Calculated properties

Q: What does rev-vdW-DF2//r2SCAN+rVV10 give for a full inhibitor layer of iodoethane (bound by EtI → C2H5* + I*) on clean TiN(100) surface (1.78 nm² periodic slab, molecular surface concentration 1.7 nm⁻²) (remark: r2SCAN+rVV10 missed its lab check on layers' densities and losses; its electronic state is in doubt)?
A: The mean reaction energy per molecule is -1.66 eV.

Q: What does RPBE//r2SCAN+rVV10 give for a full inhibitor layer of 1,2-ethanedithiol (bound by ethanedithiol → C2H5S2* + ½ H2) on clean W(110) (1.48 nm² periodic slab, molecular surface concentration 3.4 nm⁻²) (remark: r2SCAN+rVV10 missed its lab check on layers' densities and losses; a denser layer of further products may form)?
A: The mean reaction energy per molecule is -1.64 eV.

Q: What does r2SCAN+rVV10 give for a full inhibitor layer of butanethiol (bound by BuSH + OH* → C4H9S* + H2O) on GaN(0001), with OH on three in four of the top Ga atoms and H2O on the rest (1.05 nm² cell, 2.9 molecules per nm²) (remark: this method missed its lab check on layers' densities and losses; another form might fill its gaps; the slab has a lower form; this layer may not form)?
A: The mean reaction energy per molecule is -0.07 eV.

Q: What does HSE06-D3(BJ)//r2SCAN+rVV10 give for a full inhibitor layer of trimethoxy(phenyl)silane (bound by SiPh(OMe)3 + H* → SiC8H11O2* + CH4O) on amorphous Al2O3 with 7.2 OH/nm² (1.11 nm² periodic slab, molecular surface concentration 1.8 nm⁻²) (remark: r2SCAN+rVV10 missed its lab check on layers' densities and losses; one patch of a glass that a learned potential made; sensitive to the site; the full layer is bonded otherwise than a lone molecule; the slab has a lower form)?
A: The mean reaction energy per molecule is -1.28 eV.